{"compound": "Co₂Cu₄Al", "space_group": "C2/m", "system": "(001) in-plane biaxial strain of -3%", "method": "DFT-PBEsol", "longest Co–X distance (X = first-shell neighbor) [Å]": 2.824, "out-of-plane strain ε⊥ for the (001) orientation [%]": 3.311}
{"compound": "Na₂SiMoN₄", "space_group": "I4̄", "system": "fixed Na₂GeMoN₄ cell", "method": "DFT-r2SCAN", "bulk modulus K [GPa]": 69}
{"compound": "LaAlP₂O₆", "space_group": "R3̄m", "system": "under 15 GPa", "method": "r2SCAN+D4", "atomic volume [Å³/atom]": 10.5}
{"compound": "BaLaFe2O6", "space_group": "P4/mmm", "method": "DFT-HSE06", "density of states within about 0.2 eV of the Fermi energy [states/eV per atom]": 0.059, "DOS spin polarization near EF [%]": 100, "maximum spin magnetic moment on a single atom [μ_B]": 3.995}
{"compound": "Hf₂Zr₂Pt₃Au", "space_group": "Pmm2", "method": "DFT-r2SCAN", "density of states within about 0.4 eV of the Fermi energy [states/eV per atom]": 0.805, "relative energy E_rel (reference: I4mm ordering) [meV atom⁻¹]": -10.73}
{"compound": "Al2STe2", "space_group": "Imm2", "method": "r2SCAN+D3(BJ)", "remark": "doubtful: it includes the strain energy of another functional's geometry", "heat of formation [eV/atom]": -0.75}
{"compound": "RuIr₂Co", "space_group": "Pmmm", "system": "all spins aligned parallel", "method": "DFT (LDA)", "density of states within about 0.4 eV of the Fermi energy [states/eV per atom]": 1.130, "DOS spin polarization near EF [%]": -11.37, "maximum spin magnetic moment on a single atom [μ_B]": 1.014}
{"compound": "Pt7Pd", "space_group": "Fm-3m", "method": "GW (G₀W₀@PBEsol)", "density of states within about 0.2 eV of the Fermi energy [states/eV per atom]": 1.754}
{"compound": "Au₂CoGeS₄", "space_group": "Pmn2₁", "system": "non-spin-polarized", "method": "DFT-r2SCAN", "density of states within about 0.4 eV of the Fermi energy [states/eV per atom]": 0.612, "E − E(FM start) [meV per Co atom]": 972.1}
{"compound": "Hf₄C₃O", "space_group": "R3̄m", "system": "fixed Ti₄C₃O cell", "method": "BEEF-vdW", "density of states within about 0.2 eV of the Fermi energy [states/eV per atom]": 0.238}
{"compound": "SrAg₄Zn", "space_group": "P6̄m2", "system": "(0001) in-plane biaxial strain of +3%", "method": "DFT-r2SCAN", "lattice parameter along the a axis [Å]": 5.937, "cell parameter along the c axis [Å]": 4.290, "volumetric mass density [g/cm3]": 7.412, "mean nearest-neighbour (NN) spacing [Å]": 2.846, "shortest Zn–neighbor distance in the first coordination shell [Å]": 2.718, "longest Zn–X distance (X = first-shell neighbor) [Å]": 2.718}
{"compound": "YCuSTe", "space_group": "P2₁/c", "system": "shear strain of +1.5% between the [010] and [100] directions", "method": "DFT-HSE06", "calculated band gap [eV]": 1.18}
{"compound": "ScNbO₄", "space_group": "P4̄m2", "method": "TPSS", "atomic volume [Å³/atom]": 10.8}
{"compound": "Nb₄Mn₃Fe", "space_group": "Pmmm", "system": "(010) in-plane biaxial strain of +0.8%", "method": "DFT-r2SCAN", "net magnetization [μB per atom]": 0.15}
{"compound": "HfZrSi₂O₈", "space_group": "Cm", "method": "DFT-PBEsol", "heat of formation [eV/atom]": -3.10}
{"compound": "Zn2GeSiN4", "space_group": "I-42m", "method": "RPA@r2SCAN", "heat of formation [eV/atom]": -0.55}